Task: estimate the r²SCAN+rVV10 result for a bilayer of H-WSTe (Te-W-S from the bottom) on H-WSTe (S-W-Te from the bottom) midway between AbA BaB and AbA CbC stacking (sites labeled bottom to top, uppercase for anions and lowercase for cations) (remark: not checked against measurements).
Answer: energy relative to AbA BaB stacking 34.69 meV per unit cell and interlayer spacing between the facing atomic planes 3.848 Å